DFT results

rigid-ion Morse (force field) gives Ba2ZrTiO6 (Pmm2) (+1.6% uniaxial strain along [100]) (remark: doubtful) an average volume per atom of 14 Å³/atom.
r2SCAN+rVV10 predicts that In2SbP (P4mm) has a heat of formation of 0.0 eV atom⁻¹.
GGA-PBE predicts that tetragonal Fe₂Sr₂O₅ (P4/mmm) (spins ferromagnetic) has a near-Fermi-level density of states (DOS, window half-width ≈ 0.2 eV) of 0.321 states/eV per atom, a spin polarization near EF of -74.90 % and a maximum site-projected spin moment of 3.287 μ_B. In experiments on Fe2Sr2O5 (Pnma), the ordered moment is 4.5 μB (for Fe, 77 K).
PET-OMAD-S (machine-learned potential) gives trigonal VWZrC₃ (P3m1) a heat of formation of -0.5 eV atom⁻¹.
GW (G₀W₀@PBE) predicts that rhombohedral zinc silicon nitride (R3m) (-2.25% uniaxial strain along [11-20]) has a calculated smallest valence-to-conduction band gap at the same k-point of 1.955 eV.
SevenNet-l3i5+D3(BJ) (machine-learned potential) gives monoclinic Ga₆TeSe₂S₃ (Cm) a heat of formation of -0.6 eV atom⁻¹.
r2SCAN+rVV10 predicts that trigonal ScGeBi₃S₇ (P3m1) has an electron band mass of 0.25 m0.
MACE-MPA-0+D3(BJ) (machine-learned potential) gives a two-dimensional (2D) nanosheet of SnSSe (+2.4% uniaxial strain along a shortest lattice vector, other dimensions held) a strain-induced change in total energy of 4.509 meV atom⁻¹ and a uniaxial membrane stress (negative in compression) of 1.441 N/m.